Computed values

| Compound | Case | Method | Remark | Result |
|---|---|---|---|---|
| ZnO (zinc oxide) | Pd_Zn defect, charge +2, spin 1, about C3v symmetry, nucleus: Zn with 4 O at 1.94 to 2.01 Å, 3.37 Å from the atom with the most spin, mean of 6 alike | HSE | - | quadrupole coupling eQVzz/h of ⁶⁷Zn 16.9 MHz; field-gradient asymmetry η 0.10; net spin on the atom (in its Voronoi cell) 0.008 electrons; net s spin on the atom (in its PAW sphere) -0.002 electrons; net p spin on the atom (in its PAW sphere) 0.001 electrons; net d spin on the atom (in its PAW sphere) 0.010 electrons |
| cubic indium oxide | (Zn_In + N_O) complex, charge -1, spin 1/2, on the In site with 6 O at a mean 2.19 Å, about C1 symmetry, nucleus: Zn with 5 O at 2.01 to 2.22 Å, part of the defect, 2.63 Å from the atom with the most spin | HSE | the sign means little, as η is near 1 | quadrupole coupling eQVzz/h of ⁶⁷Zn 10.9 MHz; field-gradient asymmetry η 0.98 |
| AlN (aluminum nitride) | (Zn_Al + Ti_Al) complex, charge -1, spin 1/2, about Cs symmetry, nucleus: Zn with 4 N at 2.00 to 2.05 Å, part of the defect, 2.95 Å from the atom with the most spin | HSE | - | quadrupole coupling eQVzz/h of ⁶⁷Zn 9.30 MHz; field-gradient asymmetry η 0.54; net spin on the atom (in its Voronoi cell) 0.003 electrons |